Simulation summary

Compound; Space group; System; Functional; Remark; Result
InAl7N8; Cm; interstitial Ru, an ordered alloy; DD-RSH-CAM; this charge state isn't settled; "nearest-neighbour Ru–N distance, charge state +3 2.05 Å; nearest-neighbour Ru–N distance, charge state +2 2.16 Å; nearest-neighbour Ru–N distance, charge state +1 2.21 Å; nearest-neighbour Ru–N distance, charge state -1 2.02 Å; nearest-neighbour Ru–N distance, charge state -2 2.09 Å"
Al7BN8; Cm; Ru(B) defect, alloy with ordered site occupancies; r2SCAN; -; "nearest-neighbour Ru–N distance, charge state 0 2.05 Å; Ru displacement from the ideal lattice site, charge state 0 0.33 Å; nearest-neighbour Ru–N distance, charge state -1 2.16 Å; Ru displacement from the ideal lattice site, charge state -1 0.36 Å; nearest-neighbour Ru–N distance, charge state -2 2.25 Å; Ru displacement from the ideal lattice site, charge state -2 0.22 Å"